{"formula": "amorphous Al2O3 with 7.2 OH per 100 Å² of surface", "case": "reaction O-H* + MoF6 → O-MoF5* + HF at a full inhibitor layer of ethanol (bound by EtOH + OH* → C2H5O* + H2O; 5.4 per nm²), 1.11 nm² cell", "xc": "r2SCAN+rVV10", "remark": "not checked against measurements; from a constrained structure, not a true saddle; one patch of a glass that a learned potential made; the slab has a lower form", "shift of the transition-state energy by the inhibitor, inhibited less uninhibited surface, each at its best site [eV]": 0.49}